bixbyite indium oxide [No. 206], titanium substitutional on indium adjacent to a nitrogen substitutional on oxygen, charge +1, spin 1/2, on the In site with 6 O at a mean 2.19 Å, about C1 symmetry, nucleus: In with 5 O at 2.14 to 2.22 Å and 1 N at 2.21 Å, 2.21 Å from the atom with the most spin / HSE (remark: this charge is never the stable one) / quadrupole coupling eQVzz/h of ¹¹⁵In 117 MHz / field-gradient asymmetry η 0.72 / net spin on the atom (in its Voronoi cell) -0.006 electrons / net s spin on the atom (in its PAW sphere) -0.006 electrons / net p spin on the atom (in its PAW sphere) -0.005 electrons / net d spin on the atom (in its PAW sphere) 0.001 electrons